Compound; Space group; Method; Effective mass of electrons [mₑ]
Pb2SnMgSe4; No. 6; vdW-DF; 0.53